Q: What does HSE06 on r2SCAN geometries give for a Ga atom (bonded to 4 O; 3.65 Å from the defect) at interstitial H (charge -1; as a hydroxyl; nearest metals Ga at 2.5 Å, Zn at 2.7 Å, In at 3.0 Å, In at 3.2 Å and Zn at 3.6 Å) in a-InGaZnO4 (remark: such values missed their lab check; a learned potential made the glass; metals trap two of the electrons, and in HSE06 such forms are almost never as stable as charge +1; includes a lasting rearrangement of the glass)?
A: The gallium-71 quadrupolar coupling C_Q is -9.8 MHz.